| compound | symmetry | system | functional | remark | result |
|---|---|---|---|---|---|
| Mg2Pd3Sn2 | R3m | (11-20) face, slab thickness = 9.0 Å | HSE06 hybrid DFT | - | theoretical E_g 0.00 eV |
| Au2Pt | P-3m1 | (11-20) face, slab thickness = 5.7 Å | GGA-PBEsol | - | specific surface energy 1.62 J/m² |
| Pd2PtSn2 | Cmc2_1 | (100) face, slab thickness = 8.6 Å | HSE06 hybrid DFT | doubtful: it includes the strain energy of another functional's geometry | specific surface energy 1.26 J/m² |
| Ge2PdSr2 | C2/m | (010) face, slab thickness = 6.6 Å | r2SCAN meta-GGA | - | specific surface energy 0.91 J/m² |